Relaxed structures from a DFT study of interstitial Co at the extrinsic stacking fault on (111) in Ge (Fd-3m)

They can include metastable forms and reference structures, such as a clean host or a free molecule. Learned potentials proposed many of the starting structures, and made any amorphous part.

A guest at one site (CoGe168, charge +1, net moment 2 μB), relaxed in r2SCAN:
169
Lattice="12.042 -6.9525 0 0 13.9049 0 0 0 22.9869" pbc="T T T"
Ge 12.039 -6.951 2.424
Ge 6.014 -3.473 2.425
Ge 10.03 -3.472 2.426
Ge 4.011 0 2.43
Ge 8.023 0.002 2.426
Ge 12.039 -0.004 2.425
Ge 2.007 3.479 2.426
Ge 6.022 3.48 2.425
Ge 10.032 3.475 2.427
Ge 4.01 6.955 2.426
Ge 8.022 6.954 2.426
Ge 2.005 10.431 2.43
Ge 8.021 -4.631 3.233
Ge 12.039 -4.632 3.233
Ge 2.001 -1.155 3.246
Ge 6.019 -1.157 3.244
Ge 10.029 -1.155 3.242
Ge 4.017 2.32 3.235
Ge 8.026 2.318 3.243
Ge 12.041 2.314 3.235
Ge 2.006 5.796 3.242
Ge 6.015 5.797 3.242
Ge 10.032 5.795 3.235
Ge 4.011 9.271 3.244
Ge 8.007 -4.623 5.686
Ge 12.036 -4.63 5.687
Ge 1.999 -1.155 5.705
Ge 6.019 -1.153 5.701
Ge 10.024 -1.154 5.698
Ge 4.023 2.328 5.688
Ge 8.025 2.314 5.699
Ge 12.037 2.303 5.688
Ge 2.009 5.797 5.698
Ge 6.011 5.799 5.698
Ge 10.028 5.796 5.69
Ge 4.008 9.268 5.701
Ge 10.018 -5.782 6.486
Ge 4.009 -2.314 6.507
Ge 8.023 -2.315 6.526
Ge 12.036 -2.311 6.498
Ge 2.011 1.177 6.498
Ge 6.019 1.162 6.527
Ge 10.032 1.161 6.528
Ge 4.011 4.636 6.528
Ge 8.02 4.638 6.5
Ge 12.03 4.622 6.5
Ge 2.004 8.112 6.527
Ge 6.016 8.115 6.526
Ge 10.014 -5.769 8.96
Ge 4.02 -2.317 8.979
Ge 8.024 -2.327 9.005
Ge 12.017 -2.253 8.967
Ge 6.048 1.148 9.005
Ge 10.035 1.167 9.007
Ge 2.061 1.256 8.969
Ge 11.994 4.523 8.97
Ge 4.006 4.623 9.007
Ge 7.968 4.633 8.97
Ge 2.032 8.095 9.005
Ge 6.022 8.116 9.004
Co -0.001 13.904 9.445
Ge 6.02 -1.164 9.842
Ge 10.01 -1.144 9.841
Ge 8.037 2.328 9.839
Ge 2.007 5.783 9.839
Ge 5.994 5.805 9.841
Ge 4.017 9.278 9.841
Ge 4.072 2.317 9.872
Ge 0.049 2.433 9.871
Ge 9.976 5.691 9.872
Ge 0.024 9.206 9.875
Ge 8.024 9.266 9.863
Ge 2.034 12.716 9.88
Ge 8.038 -4.642 12.312
Ge 6.027 -1.164 12.294
Ge 10.036 -1.157 12.293
Ge 0.011 2.334 12.32
Ge 4.017 2.313 12.319
Ge 8.029 2.317 12.293
Ge 2.009 5.793 12.293
Ge 6.019 5.79 12.293
Ge 10.027 5.775 12.321
Ge 0.005 9.267 12.321
Ge 4.021 9.268 12.294
Ge 2.022 12.734 12.329
Ge 6.025 -3.48 13.119
Ge 10.035 -3.47 13.127
Ge 0.002 -0.002 13.108
Ge 4.029 -0.004 13.133
Ge 8.03 -0.001 13.115
Ge 2.018 3.484 13.137
Ge 6.027 3.475 13.122
Ge 10.032 3.46 13.138
Ge 0.002 6.944 13.123
Ge 8.022 6.946 13.127
Ge 4.015 6.95 13.115
Ge 2.017 10.414 13.135
Ge 12.04 -6.952 15.594
Ge 6.023 -3.478 15.598
Ge 10.035 -3.475 15.604
Ge 4.018 -0.002 15.608
Ge 8.027 0 15.595
Ge 2.014 3.477 15.611
Ge 6.024 3.476 15.601
Ge 10.037 3.468 15.612
Ge 0.001 6.947 15.601
Ge 8.026 6.949 15.603
Ge 4.013 6.952 15.595
Ge 2.01 10.424 15.61
Ge 8.03 -4.637 16.419
Ge 2.007 -1.159 16.416
Ge 6.026 -1.162 16.42
Ge 10.034 -1.157 16.42
Ge 0.002 2.318 16.417
Ge 4.02 2.317 16.423
Ge 8.027 2.314 16.422
Ge 2.01 5.796 16.422
Ge 6.019 5.794 16.419
Ge 10.036 5.791 16.417
Ge 0.003 9.264 16.424
Ge 4.019 9.267 16.42
Ge 8.028 -4.636 18.874
Ge 2.004 -1.158 18.872
Ge 6.021 -1.16 18.875
Ge 10.033 -1.158 18.875
Ge -0.001 2.316 18.873
Ge 4.015 2.317 18.877
Ge 8.026 2.315 18.877
Ge 2.007 5.795 18.877
Ge 6.019 5.793 18.874
Ge 10.035 5.793 18.873
Ge 0 9.268 18.878
Ge 4.015 9.269 18.875
Ge 10.035 -5.794 19.687
Ge 4.013 -2.317 19.685
Ge 8.028 -2.318 19.688
Ge 2.007 1.159 19.688
Ge 6.021 1.157 19.691
Ge 10.034 1.158 19.689
Ge 0 4.635 19.685
Ge 4.014 4.635 19.689
Ge 8.028 4.635 19.685
Ge 2.008 8.112 19.691
Ge 6.021 8.111 19.688
Ge 0 11.587 19.688
Ge 10.033 -5.793 22.144
Ge 4.01 -2.316 22.141
Ge 8.025 -2.317 22.144
Ge 12.04 -2.318 22.141
Ge 2.006 1.159 22.144
Ge 6.018 1.159 22.146
Ge 10.033 1.159 22.145
Ge 4.013 4.636 22.144
Ge 8.027 4.636 22.141
Ge 12.04 4.635 22.144
Ge 2.005 8.112 22.146
Ge 6.019 8.112 22.144
Ge 12.041 -6.952 22.956
Ge 6.017 -3.474 22.956
Ge 10.033 -3.475 22.957
Ge 4.012 0 22.96
Ge 8.026 0.001 22.958
Ge 12.041 -0.001 22.957
Ge 2.006 3.478 22.957
Ge 6.021 3.478 22.957
Ge 10.033 3.477 22.958
Ge 4.013 6.954 22.958
Ge 8.026 6.953 22.957
Ge 2.006 10.431 22.96

A guest at one site (CoGe168, charge +1, net moment 2 μB), relaxed in r2SCAN:
169
Lattice="12.042 -6.9525 0 0 13.9049 0 0 0 22.9869" pbc="T T T"
Co 4.013 2.319 0.799
Ge 6.021 -3.476 2.439
Ge 10.034 -3.476 2.439
Ge 4.013 -0.017 2.448
Ge 8.038 -0.006 2.441
Ge 1.991 3.486 2.448
Ge 6.035 3.485 2.448
Ge 10.035 3.476 2.439
Ge 12.03 6.947 2.441
Ge 0 6.954 2.439
Ge 4.013 6.966 2.441
Ge 8.027 6.954 2.439
Ge 2.006 10.429 2.439
Ge 8.028 -4.634 3.262
Ge 12.033 -4.648 3.259
Ge 6.037 -1.159 3.259
Ge 10.043 -1.162 3.263
Ge 4.013 2.318 3.319
Ge 8.037 2.305 3.259
Ge 2.014 5.809 3.259
Ge 6.014 5.809 3.259
Ge 10.027 5.79 3.263
Ge 0 9.271 3.262
Ge 4.014 9.28 3.263
Ge 1.991 12.746 3.259
Ge 8.027 -4.635 5.717
Ge 12.038 -4.632 5.716
Ge 6.019 -1.162 5.716
Ge 10.034 -1.158 5.718
Ge 8.03 2.32 5.716
Ge 2.002 5.795 5.716
Ge 6.024 5.795 5.716
Ge 10.035 5.794 5.718
Ge -0.001 9.27 5.717
Ge 4.013 9.27 5.718
Ge 2.007 12.743 5.716
Ge 4.013 2.318 5.777
Ge 10.034 -5.793 6.538
Ge 4.014 -2.318 6.539
Ge 8.029 -2.318 6.538
Ge 12.041 -2.316 6.539
Ge 1.993 1.151 6.545
Ge 6.035 1.151 6.545
Ge 10.036 1.159 6.538
Ge 8.029 4.636 6.539
Ge 4.014 4.652 6.545
Ge 2.006 8.113 6.538
Ge 6.022 8.113 6.538
Ge -0.001 11.587 6.538
Ge 10.035 -5.793 9.017
Ge 4.014 -2.317 9.017
Ge 8.028 -2.317 9.017
Ge 2.004 1.158 9.024
Ge 6.023 1.158 9.024
Ge 10.035 1.159 9.017
Ge 0 4.635 9.017
Ge 4.014 4.638 9.024
Ge 8.028 4.635 9.017
Ge 2.007 8.112 9.017
Ge 6.021 8.112 9.017
Ge 0 11.588 9.017
Ge 8.027 -4.635 9.835
Ge 12.039 -4.634 9.837
Ge 6.02 -1.161 9.837
Ge 10.034 -1.159 9.835
Ge 4.013 2.317 9.836
Ge 8.029 2.318 9.837
Ge 2.004 5.795 9.837
Ge 6.022 5.795 9.837
Ge 10.034 5.794 9.835
Ge -0.001 9.27 9.835
Ge 4.013 9.27 9.835
Ge 2.006 12.744 9.837
Ge 8.029 -4.634 12.288
Ge 2.007 -1.159 12.289
Ge 6.022 -1.159 12.289
Ge 10.036 -1.158 12.288
Ge -0.001 2.319 12.289
Ge 4.015 2.318 12.289
Ge 8.03 2.319 12.289
Ge 2.007 5.795 12.289
Ge 6.022 5.795 12.289
Ge 10.035 5.794 12.288
Ge 0.001 9.271 12.288
Ge 4.015 9.271 12.288
Ge 6.021 -3.477 13.107
Ge 10.034 -3.476 13.107
Ge 0 0 13.105
Ge 4.014 -0.001 13.105
Ge 8.028 0 13.105
Ge 2.006 3.477 13.105
Ge 6.021 3.477 13.105
Ge 10.036 3.477 13.107
Ge -0.001 6.953 13.107
Ge 4.014 6.953 13.105
Ge 8.028 6.953 13.107
Ge 2.006 10.428 13.107
Ge 6.021 -3.476 15.586
Ge 10.034 -3.476 15.586
Ge 0 0 15.583
Ge 4.014 -0.002 15.583
Ge 8.028 0 15.583
Ge 2.005 3.477 15.583
Ge 6.022 3.477 15.583
Ge 10.035 3.476 15.586
Ge 0 6.953 15.586
Ge 4.014 6.953 15.583
Ge 8.028 6.953 15.586
Ge 2.006 10.429 15.586
Ge 8.028 -4.634 16.406
Ge 2.007 -1.157 16.404
Ge 6.022 -1.157 16.404
Ge 10.035 -1.158 16.402
Ge 0.001 2.317 16.403
Ge 4.014 2.318 16.395
Ge 8.028 2.317 16.404
Ge 2.008 5.795 16.403
Ge 6.021 5.795 16.404
Ge 10.036 5.795 16.403
Ge 0 9.271 16.406
Ge 4.014 9.27 16.402
Ge 4.013 2.318 18.85
Ge 8.027 -4.635 18.863
Ge 12.039 -4.637 18.861
Ge 6.024 -1.159 18.861
Ge 10.031 -1.156 18.858
Ge 8.03 2.315 18.861
Ge 2.007 5.797 18.861
Ge 6.019 5.797 18.861
Ge 10.038 5.796 18.858
Ge -0.001 9.27 18.863
Ge 4.013 9.266 18.858
Ge 2.003 12.746 18.861
Ge 10.034 -5.794 19.68
Ge 4.014 -2.318 19.665
Ge 8.029 -2.317 19.68
Ge 2.013 1.163 19.668
Ge 6.015 1.163 19.668
Ge 10.036 1.159 19.68
Ge -0.001 4.636 19.665
Ge 4.014 4.629 19.668
Ge 8.029 4.636 19.665
Ge 2.007 8.113 19.68
Ge 6.021 8.113 19.68
Ge -0.001 11.588 19.68
Ge 10.038 -5.791 22.136
Ge 8.024 -2.315 22.136
Ge 11.992 -2.289 22.119
Ge 1.992 1.151 22.129
Ge 6.035 1.151 22.128
Ge 10.032 1.161 22.136
Ge 4.013 4.652 22.128
Ge 8.076 4.663 22.12
Ge 2.007 8.108 22.136
Ge 6.021 8.108 22.137
Ge 4.013 11.531 22.12
Ge 0.003 11.59 22.136
Ge 4.014 -0.057 22.943
Ge 1.957 3.506 22.943
Ge 6.07 3.506 22.943
Ge 6.032 -3.484 22.97
Ge 10.022 -3.48 22.97
Ge 8.036 -0.004 22.976
Ge 12.04 0.014 22.97
Ge 10.048 3.472 22.97
Ge 12.034 6.949 22.976
Ge 4.014 6.963 22.976
Ge 8.03 6.966 22.97
Ge 1.997 10.421 22.97

A guest at one site (CoGe168, charge +1, net moment 2 μB), relaxed in r2SCAN:
169
Lattice="12.042 -6.9525 0 0 13.9049 0 0 0 22.9869" pbc="T T T"
Co 1.004 1.738 1.204
Ge 6.012 -3.467 2.434
Ge 10.003 -3.456 2.438
Ge 4.004 0.006 2.433
Ge 8.016 0.007 2.434
Ge 12.009 0.02 2.427
Ge 6.044 3.479 2.44
Ge 10.037 3.482 2.435
Ge 4.012 6.951 2.435
Ge 7.995 6.972 2.427
Ge 2.017 10.407 2.44
Ge 2.092 3.573 2.46
Ge 12.006 6.833 2.45
Ge 12.003 -4.603 3.28
Ge 6.012 -1.152 3.261
Ge 10.017 -1.144 3.265
Ge 4.046 2.323 3.268
Ge 8.039 2.318 3.263
Ge 12.04 2.33 3.264
Ge 6.011 5.792 3.264
Ge 9.963 5.79 3.288
Ge 1.977 5.866 3.289
Ge 4.022 9.263 3.263
Ge 8.009 9.28 3.265
Ge 2.019 12.717 3.267
Ge 8.025 -4.632 5.719
Ge 6.018 -1.157 5.717
Ge 10.031 -1.158 5.719
Ge 0.022 2.303 5.736
Ge 4.027 2.32 5.723
Ge 8.034 2.315 5.719
Ge 2.005 5.804 5.739
Ge 6.022 5.793 5.72
Ge 10.026 5.791 5.738
Ge 0.001 9.269 5.72
Ge 4.02 9.266 5.719
Ge 2.011 12.734 5.723
Ge 10.032 -5.792 6.537
Ge 8.025 -2.315 6.54
Ge 12.04 -2.316 6.535
Ge 2.031 1.145 6.54
Ge 6.03 1.158 6.543
Ge 10.04 1.159 6.544
Ge 4.016 4.638 6.541
Ge 8.021 4.628 6.55
Ge 12.041 4.633 6.541
Ge 6.024 8.109 6.544
Ge 4.02 11.581 6.543
Ge 2.01 8.122 6.551
Ge 10.036 -5.791 9.018
Ge 4.015 -2.319 9.02
Ge 8.026 -2.316 9.017
Ge 12.04 -2.32 9.017
Ge 2.01 1.157 9.02
Ge 6.023 1.159 9.021
Ge 10.037 1.159 9.022
Ge 4.014 4.636 9.02
Ge 8.025 4.633 9.026
Ge 2.007 8.115 9.026
Ge 6.022 8.11 9.022
Ge -0.001 11.588 9.02
Ge 8.027 -4.633 9.836
Ge 6.02 -1.159 9.838
Ge 10.033 -1.16 9.836
Ge 0.001 2.316 9.837
Ge 4.015 2.318 9.837
Ge 8.028 2.316 9.841
Ge 12.041 2.319 9.841
Ge 2.005 5.794 9.835
Ge 6.019 5.793 9.841
Ge 10.033 5.795 9.835
Ge 4.015 9.27 9.841
Ge 2.007 12.744 9.837
Ge 8.029 -4.634 12.288
Ge 2.008 -1.158 12.289
Ge 6.022 -1.158 12.289
Ge 10.036 -1.159 12.288
Ge 0.001 2.318 12.29
Ge 4.015 2.318 12.289
Ge 8.029 2.318 12.292
Ge 2.007 5.793 12.287
Ge 6.021 5.794 12.292
Ge 10.036 5.796 12.288
Ge 0.001 9.272 12.292
Ge 4.015 9.271 12.292
Ge 6.021 -3.476 13.107
Ge 10.035 -3.476 13.106
Ge 0.001 0 13.108
Ge 4.014 0 13.106
Ge 8.028 0 13.107
Ge 2.007 3.476 13.108
Ge 6.02 3.476 13.109
Ge 10.034 3.478 13.107
Ge 0 6.952 13.104
Ge 4.013 6.953 13.107
Ge 8.029 6.954 13.104
Ge 2.007 10.431 13.109
Ge 6.02 -3.476 15.584
Ge 10.032 -3.474 15.585
Ge 0 0.001 15.587
Ge 4.016 -0.001 15.584
Ge 8.027 0.001 15.584
Ge 2.006 3.476 15.587
Ge 6.019 3.477 15.587
Ge 10.034 3.477 15.584
Ge 0 6.95 15.581
Ge 4.013 6.953 15.584
Ge 8.03 6.954 15.581
Ge 2.006 10.431 15.588
Ge 8.026 -4.634 16.403
Ge 12.04 -4.632 16.403
Ge 2.009 -1.154 16.406
Ge 6.023 -1.159 16.405
Ge 10.035 -1.156 16.403
Ge 4.012 2.315 16.406
Ge 8.027 2.319 16.403
Ge 2.008 5.794 16.404
Ge 6.024 5.797 16.398
Ge 10.036 5.794 16.404
Ge -0.001 9.267 16.398
Ge 4.013 9.272 16.403
Ge 12.018 -4.621 18.861
Ge 2.009 -1.16 18.866
Ge 6.024 -1.16 18.861
Ge 10.029 -1.152 18.859
Ge 4.017 2.317 18.864
Ge 8.025 2.32 18.858
Ge 12.039 2.308 18.851
Ge 2.008 5.796 18.86
Ge 6.027 5.801 18.852
Ge 10.033 5.791 18.86
Ge 4.01 9.271 18.858
Ge 8.019 9.272 18.858
Ge 4.019 -2.318 19.678
Ge 8.03 -2.318 19.679
Ge 12.038 -2.305 19.674
Ge 1.985 1.174 19.661
Ge 6.024 1.156 19.678
Ge 10.03 1.163 19.678
Ge 4.023 4.638 19.659
Ge 8.027 4.636 19.677
Ge 2.006 8.112 19.677
Ge 6.015 8.114 19.678
Ge 10.022 8.109 19.674
Ge 0.002 11.578 19.658
Ge 8.037 -2.324 22.137
Ge 12.03 -2.287 22.131
Ge 2.047 1.128 22.117
Ge 6.041 1.15 22.133
Ge 10.027 1.166 22.135
Ge 4.086 4.639 22.11
Ge 8.038 4.638 22.134
Ge 2.01 8.1 22.134
Ge 6.01 8.112 22.135
Ge 10.003 8.106 22.13
Ge 0.03 11.516 22.109
Ge 4.032 11.573 22.133
Ge 11.957 6.856 22.94
Ge 6.034 -3.482 22.965
Ge 10.045 -3.482 22.967
Ge 4.046 -0.02 22.961
Ge 8.038 -0.009 22.965
Ge 12.032 0.022 22.959
Ge 6.054 3.457 22.972
Ge 10.037 3.478 22.964
Ge 2.043 3.597 22.95
Ge 4.013 6.947 22.964
Ge 8.005 6.95 22.959
Ge 2.04 10.409 22.972

A guest at one site (CoGe168, charge +1, net moment 2 μB), relaxed in r2SCAN:
169
Lattice="12.042 -6.9525 0 0 13.9049 0 0 0 22.9869" pbc="T T T"
Ge 6.018 -3.475 2.431
Ge 10.034 -3.471 2.427
Ge -0.001 0 2.417
Ge 4.018 -0.002 2.427
Ge 8.027 0 2.435
Ge 2.006 3.481 2.427
Ge 6.023 3.478 2.431
Ge 10.03 3.474 2.427
Ge -0.001 6.949 2.431
Ge 4.013 6.953 2.435
Ge 8.023 6.95 2.427
Ge 2.011 10.426 2.427
Ge 8.03 -4.636 3.237
Ge 2.004 -1.157 3.227
Ge 0 2.314 3.227
Ge 4.012 2.317 3.237
Ge 10.038 5.796 3.227
Ge 0 9.272 3.237
Ge 6.022 -1.159 3.252
Ge 10.035 -1.157 3.252
Ge 8.027 2.318 3.252
Ge 2.007 5.795 3.252
Ge 6.02 5.793 3.252
Ge 4.015 9.27 3.252
Ge 12.04 -4.61 5.68
Ge 2.028 -1.172 5.679
Ge 6.014 -1.157 5.708
Ge 10.036 -1.166 5.708
Ge 4.068 2.35 5.694
Ge 8.031 2.322 5.708
Ge 12.04 2.252 5.694
Ge 2.004 5.787 5.708
Ge 6.026 5.795 5.708
Ge 10.012 5.782 5.68
Ge 4.008 9.275 5.708
Ge 7.969 9.302 5.693
Ge 9.981 -5.762 6.504
Ge 8.025 -2.3 6.545
Ge 10.02 1.147 6.545
Ge 2.058 1.189 6.505
Ge 6.037 1.153 6.545
Ge 4.017 4.653 6.545
Ge 2.02 8.101 6.545
Ge 6.003 8.105 6.545
Ge 0 11.527 6.504
Ge 4.019 -2.32 6.558
Ge 0 4.641 6.558
Ge 8.023 4.633 6.558
Co 12.04 6.951 7.15
Ge 10.053 -5.804 9.034
Ge 4.017 -2.319 9.033
Ge 8.029 -2.314 9.021
Ge 1.989 1.148 9.034
Ge 6.023 1.156 9.021
Ge 10.031 1.159 9.022
Ge -0.001 4.638 9.032
Ge 4.012 4.639 9.022
Ge 8.025 4.633 9.032
Ge 2.01 8.111 9.021
Ge 6.019 8.108 9.021
Ge 0 11.608 9.034
Ge 8.024 -4.634 9.836
Ge 6.022 -1.159 9.85
Ge 10.033 -1.158 9.85
Ge 4.016 2.319 9.836
Ge 8.026 2.316 9.85
Ge 2.006 5.795 9.85
Ge 6.018 5.793 9.85
Ge -0.001 9.266 9.836
Ge 4.014 9.268 9.85
Ge 2.016 -1.165 9.87
Ge -0.001 2.328 9.869
Ge 10.024 5.787 9.87
Ge 8.035 -4.638 12.294
Ge 2.009 -1.159 12.319
Ge 6.023 -1.158 12.301
Ge 10.035 -1.157 12.301
Ge 0.001 2.32 12.319
Ge 4.008 2.315 12.294
Ge 8.027 2.317 12.301
Ge 2.008 5.796 12.301
Ge 6.02 5.794 12.301
Ge 10.034 5.793 12.319
Ge 0 9.277 12.294
Ge 4.015 9.269 12.301
Ge 6.024 -3.478 13.114
Ge 10.033 -3.473 13.124
Ge 0 0 13.129
Ge 4.017 0 13.124
Ge 8.028 0 13.121
Ge 2.008 3.479 13.124
Ge 6.018 3.475 13.114
Ge 10.033 3.473 13.124
Ge -0.001 6.956 13.114
Ge 4.013 6.952 13.121
Ge 8.024 6.953 13.124
Ge 2.008 10.426 13.124
Ge 6.022 -3.477 15.595
Ge 10.033 -3.475 15.601
Ge -0.001 0 15.605
Ge 4.015 0.001 15.601
Ge 8.027 0 15.598
Ge 2.008 3.477 15.601
Ge 6.019 3.475 15.595
Ge 10.035 3.474 15.601
Ge -0.001 6.954 15.595
Ge 4.013 6.953 15.598
Ge 8.026 6.953 15.601
Ge 2.006 10.427 15.601
Ge 8.027 -4.634 16.419
Ge 2.009 -1.159 16.418
Ge 6.022 -1.16 16.416
Ge 10.036 -1.157 16.416
Ge 0 2.32 16.418
Ge 4.015 2.318 16.419
Ge 8.027 2.318 16.416
Ge 2.007 5.795 16.416
Ge 6.02 5.793 16.416
Ge 10.034 5.793 16.418
Ge 0 9.27 16.419
Ge 4.016 9.27 16.416
Ge 8.026 -4.634 18.874
Ge 2.007 -1.159 18.874
Ge 6.021 -1.159 18.872
Ge 10.034 -1.158 18.872
Ge -0.001 2.319 18.873
Ge 4.014 2.318 18.875
Ge 8.027 2.317 18.872
Ge 2.006 5.794 18.872
Ge 6.02 5.793 18.872
Ge 10.033 5.793 18.873
Ge -0.001 9.269 18.875
Ge 4.014 9.27 18.872
Ge 10.034 -5.793 19.685
Ge 4.015 -2.318 19.687
Ge 8.028 -2.316 19.687
Ge 2.007 1.159 19.686
Ge 6.022 1.158 19.688
Ge 10.034 1.159 19.687
Ge 0 4.636 19.687
Ge 4.014 4.636 19.688
Ge 8.027 4.635 19.687
Ge 2.008 8.111 19.688
Ge 6.02 8.111 19.687
Ge 0 11.587 19.686
Ge 10.032 -5.793 22.141
Ge 4.014 -2.318 22.144
Ge 8.026 -2.316 22.144
Ge 2.008 1.16 22.142
Ge 6.022 1.159 22.144
Ge 10.033 1.158 22.144
Ge -0.001 4.636 22.144
Ge 4.014 4.637 22.144
Ge 8.026 4.635 22.144
Ge 2.007 8.11 22.144
Ge 6.019 8.111 22.144
Ge -0.001 11.585 22.142
Ge 0 0 22.949
Ge 6.021 -3.476 22.96
Ge 10.034 -3.475 22.957
Ge 4.015 0.001 22.958
Ge 8.028 0 22.964
Ge 2.007 3.478 22.958
Ge 6.02 3.476 22.96
Ge 10.034 3.476 22.958
Ge 0 6.953 22.96
Ge 4.014 6.953 22.964
Ge 8.027 6.953 22.957
Ge 2.007 10.428 22.958

A guest at one site (CoGe168, charge +1, net moment 2 μB), relaxed in r2SCAN:
169
Lattice="12.042 -6.9525 0 0 13.9049 0 0 0 22.9869" pbc="T T T"
Ge 10.04 -3.48 2.437
Ge 4.019 -0.004 2.439
Ge 8.035 -0.005 2.441
Ge 2.011 3.474 2.439
Ge 6.027 3.474 2.438
Ge 10.041 3.474 2.436
Ge 0.005 6.95 2.437
Ge 8.034 6.95 2.435
Ge 4.019 6.951 2.44
Ge 2.012 10.425 2.435
Ge 6.026 10.424 2.436
Ge 0.003 13.901 2.44
Ge 6.027 -1.164 3.25
Ge 8.036 2.315 3.25
Ge 6.027 5.793 3.25
Ge 2.012 12.742 3.25
Ge 8.034 -4.638 3.251
Ge 10.043 -1.163 3.252
Ge 0.004 2.315 3.251
Ge 4.02 2.315 3.25
Ge 2.012 5.792 3.251
Ge 10.039 5.791 3.253
Ge 0.006 9.267 3.251
Ge 4.019 9.269 3.253
Ge 6.026 -1.167 5.704
Ge 10.041 -1.163 5.707
Ge 0.001 2.316 5.706
Ge 4.019 2.314 5.707
Ge 8.037 2.316 5.704
Ge 2.008 5.793 5.706
Ge 6.028 5.794 5.705
Ge 10.039 5.791 5.708
Ge 0.006 9.267 5.706
Ge 4.018 9.267 5.708
Ge 8.033 9.266 5.706
Ge 2.01 12.74 5.705
Ge 10.039 -5.797 6.528
Ge 4.018 -2.32 6.526
Ge 8.035 -2.322 6.524
Ge 2.008 1.154 6.516
Ge 6.032 1.153 6.513
Ge 10.043 1.155 6.524
Ge 0.005 4.632 6.527
Ge 4.018 4.637 6.516
Ge 8.032 4.633 6.526
Ge 2.012 8.109 6.528
Ge 6.026 8.11 6.526
Ge 0.003 11.584 6.526
Ge 8.039 -2.326 9.001
Ge 1.992 1.147 8.994
Ge 6.061 1.136 8.989
Ge 10.049 1.154 9.001
Ge 0.001 4.635 9.005
Ge 8.035 4.635 9.004
Ge 4.017 4.655 8.994
Ge 2.013 8.11 9.006
Ge 6.027 8.113 9.005
Ge 10.039 8.107 9.006
Ge 0.002 11.582 9.005
Ge 4.018 11.582 9.005
Ge 4.034 2.305 9.724
Ge 8.034 -4.64 9.829
Ge 6.031 -1.175 9.818
Ge 10.036 -1.16 9.829
Ge -0.001 2.32 9.829
Ge 8.047 2.317 9.818
Ge 2.004 5.792 9.829
Ge 6.027 5.795 9.823
Ge 10.04 5.791 9.829
Ge 0.007 9.266 9.829
Ge 4.018 9.266 9.829
Ge 2.009 12.739 9.823
Ge 3.948 2.357 12.147
Ge 12.021 -4.634 12.281
Ge 6.045 -1.174 12.267
Ge 10.035 -1.158 12.281
Ge 8.055 2.306 12.267
Ge 1.996 5.813 12.281
Ge 6.005 5.828 12.275
Ge 10.027 5.789 12.28
Ge 0.003 9.273 12.281
Ge 4.015 9.28 12.281
Ge 8.028 9.267 12.281
Ge 1.969 12.744 12.275
Ge 10.024 -3.472 13.11
Ge 4.013 -0.083 13.091
Ge 8.031 -0.001 13.109
Ge 12.033 0.008 13.11
Ge 1.978 3.493 13.096
Ge 6.093 3.519 13.091
Ge 10.044 3.476 13.11
Ge 3.998 6.966 13.111
Ge 8.028 6.954 13.111
Ge 12.023 6.961 13.111
Ge 2.006 10.428 13.111
Ge 6.026 10.422 13.11
Co 4.569 1.998 14.348
Ge 10.024 -3.472 15.587
Ge 4.013 -0.083 15.606
Ge 8.031 -0.002 15.588
Ge 12.033 0.008 15.587
Ge 1.979 3.493 15.601
Ge 6.093 3.518 15.607
Ge 10.044 3.476 15.588
Ge 3.997 6.965 15.586
Ge 8.028 6.954 15.587
Ge 12.023 6.96 15.586
Ge 2.006 10.428 15.587
Ge 6.026 10.422 15.588
Ge 12.021 -4.634 16.417
Ge 6.045 -1.175 16.431
Ge 10.035 -1.158 16.417
Ge 8.055 2.305 16.431
Ge 1.996 5.813 16.417
Ge 6.005 5.828 16.423
Ge 10.027 5.789 16.418
Ge 0.003 9.272 16.418
Ge 4.015 9.28 16.417
Ge 8.028 9.267 16.418
Ge 1.97 12.744 16.423
Ge 3.949 2.356 16.551
Ge 8.034 -4.639 18.874
Ge 6.031 -1.175 18.884
Ge 10.037 -1.16 18.874
Ge -0.001 2.32 18.874
Ge 8.047 2.316 18.884
Ge 2.004 5.793 18.874
Ge 6.028 5.795 18.88
Ge 10.04 5.791 18.873
Ge 0.007 9.267 18.874
Ge 4.019 9.267 18.873
Ge 2.009 12.74 18.88
Ge 4.034 2.306 18.98
Ge 8.039 -2.326 19.698
Ge 1.992 1.147 19.707
Ge 6.06 1.137 19.711
Ge 10.048 1.154 19.698
Ge 0.001 4.635 19.694
Ge 8.035 4.635 19.695
Ge 4.017 4.655 19.706
Ge 2.013 8.11 19.693
Ge 6.027 8.113 19.694
Ge 10.039 8.107 19.693
Ge 0.001 11.582 19.694
Ge 4.018 11.582 19.694
Ge 10.04 -5.797 22.15
Ge 2.012 8.108 22.149
Ge 8.034 -2.323 22.154
Ge 2.008 1.154 22.163
Ge 6.031 1.153 22.166
Ge 10.042 1.155 22.154
Ge 0.003 4.633 22.151
Ge 4.018 4.636 22.162
Ge 8.033 4.633 22.151
Ge 6.026 8.109 22.151
Ge 0.004 11.584 22.151
Ge 4.018 11.584 22.151
Ge 6.026 -3.479 22.967
Ge 10.041 -3.48 22.968
Ge 4.019 -0.005 22.969
Ge 8.04 -0.006 22.974
Ge 2.009 3.475 22.97
Ge 6.028 3.475 22.969
Ge 10.04 3.474 22.967
Ge 0.007 6.95 22.968
Ge 4.019 6.955 22.971
Ge 8.033 6.951 22.966
Ge 2.011 10.425 22.966
Ge 0 13.9 22.971
